Computed values

Si(OEt)4 adsorbed on 4H-SiC(0001), with one OH on each top Si atom, adsorbed without dissociation, 0.56/nm² by ωB97M-V//r2SCAN+rVV10 (remark: not checked against measurements; an idealized termination) → ΔE$_{ads}$ (negative means binding) -1.00 eV
diffusion of the Si self-interstitial along the (101) twin boundary in MnP-type NiSi by DFT-PBEsol (remark: not checked against measurements; a path might leave an antisite behind; the defect's lowest form includes an antisite, and might come apart) → lowest-direction migration energy relative to bulk -0.93 eV, migration barrier in the easiest direction minus the bulk's, plus the segregation energy -3.95 eV
monoclinic HfO2 (P21/c), P on Hf's site, charge +1, P relaxed off the site, no free-carrier scattering, 1e20 defects/cm³, averaged over directions by r2SCAN + T-matrix and Boltzmann transport (remark: this method missed its lab check on dopants that give free carriers; the defect's scattering is probably a little low; the host's anharmonic force constants fit less well than usual) → reduction in lattice thermal conductivity at room temperature 33 %, additional thermal resistivity at room temperature 37 m K/kW
zinc-blende gallium(III) arsenide (F$\bar{4}$3m, no. 216), H–H defect pair (H$_{i}$–H$_{i}$), most stable geometry for each charge state by DD-r2SCAN → relaxation volume ΔV$_{rel}$ of the 0 charge state 6.1 Å³, (dE_f/dε_∥)_min over orientations, (001) biaxial strain, tension positive, q = 0 -40 meV/%, biaxial strain coefficient of the defect formation energy ((001) plane, tensile positive), highest value over all orientations, charge state 0 -29 meV/%, dE_f/dε for uniaxial stress ∥ [110] (ε > 0 in tension, q = 0, min. over orientations) -20 meV/%, maximum ∂E$_{form}$/∂ε over orientations, uniaxial tension along [110] with lateral relaxation, charge state 0 -14 meV/%
bare Mo(110) versus amorphous SiO2 with 4.1 OH per nm², initial uptake of Mo(CO)6 after the inhibitor trimethoxy(phenyl)silane (100 Pa; a full layer wherever it stays), precursor at 10 Pa by transition-state theory on r2SCAN+rVV10 (no better than guessing on published processes) (remark: this method missed its lab check on sticking probabilities; first steps on ideal surfaces, not a film's selectivity; one patch of a glass that a learned potential made; the slab has a lower form; this approach missed its lab check on selectivity; uptake on Mo(110) is rough) → log10 of the uptake rate ratio of Mo(110) to SiO$_{2}$ at 150 °C 9.9, log10 of the uptake rate ratio of Mo(110) to SiO$_{2}$ at 250 °C 8.8, log10 of the uptake rate ratio of Mo(110) to SiO$_{2}$ at 350 °C 8.1
phosphorus-doped oxide (PSG) with 1 P per 8 Si (Si$_{32}$P$_{4}$O$_{74}$ cell), reaction P=O + NH3 → P(NH2)-OH of one molecule with one P=O bond, for a typical P=O bond of 1.46 Å, d(P–O) = 1.46, 1.55, 1.57, 1.58 Å at the attacked P, doubly bonded O coordinated to 1 P by r2SCAN+rVV10 (remark: this method missed its lab check on reaction energies; the glass is a bond-switching model) → ΔG of reaction at 25 °C, 1 bar per gas 1.32 eV, ΔG of reaction at 400 °C, 1 bar per gas 1.97 eV, ΔG of reaction at 900 °C, 1 bar per gas 2.79 eV
gas-phase dissociation TiF2(NMe2)2⁺ → TiF2(NMe2)⁺ + NMe2 by ωB97M-V//ωB97X-D3(BJ) (remark: not checked against measurements) → dissociation energy (T = 0 K) 2.90 eV
model SiOCH: methylated a-SiO$_{2}$, 2.8 Si-CH$_{3}$ nm⁻², 1.4 OH nm⁻², reaction O-H* + WF6 → O-WF5* + HF, 10 Pa gas pressure, 1.45 nm² cell by transition-state theory on rev-vdW-DF2//r2SCAN+rVV10 (remark: this method missed its lab check on sticking probabilities; one patch of a glass that a learned potential made; the slab may have a lower form) → log10 of the net rate per site in s⁻¹ at 150 °C, for this reaction in the absence of competing ones -6.9, log10 of the net rate per site in s⁻¹ at 250 °C, for this reaction in the absence of competing ones -5.7, log10 of the net rate per site in s⁻¹ at 350 °C, for this reaction in the absence of competing ones -4.9, log10 of the net rate per site in s⁻¹ at 450 °C, for this reaction in the absence of competing ones -4.2